formula	space group	system	method	remark	result
Au2Be	I4/mmm	(101) top surface, current in that plane and perpendicular to [010], single crystal with fully diffuse surfaces	r2SCAN + a Boltzmann size-effect model	not checked against measurements; its bulk resistivity comes from a calculation that missed its lab check	ρ(295 K) of a square wire, w = h = 5 nm 23.4 uOhm cm; ρ(295 K) of a square wire, w = h = 10 nm 15.8 uOhm cm; ρ(295 K) of a square wire, w = h = 20 nm 11.9 uOhm cm
C40 vanadium disilicide	P6₂22	no grain boundaries, completely diffuse surface scattering, orientation average	r2SCAN + a Boltzmann size-effect model	not checked against measurements; its bulk resistivity comes from a calculation that missed its lab check	ρ(295 K) of a square wire, w = h = 5 nm 94.9 uOhm cm; ρ(295 K) of a square wire, w = h = 10 nm 75.8 uOhm cm; ρ(295 K) of a square wire, w = h = 20 nm 66.4 uOhm cm; ρ(295 K) of a square wire, w = h = 50 nm 60.9 uOhm cm